Simulation summary

α-cristobalite SiO2(101) with 4.9 single silanols per nm², band of the scissor of OH2 bonded to Y (one mode per cell) at the reacting site after the step Y-O-H* + HfCl4 → Y-O-HfCl3* + HCl (earlier: YCp3 binds at O-H and loses Cp as CpH, then H2O replaces the grafted group's Cp with OH, releasing CpH (twice)), 1.6 nm² cell by rev-vdW-DF2 (remark: not checked against measurements; one OH had gained or lost an atom beforehand, which the equation doesn't show; the product may have lower forms) => IR intensity per cell from the dynamic dipole normal to the surface 18 km/mol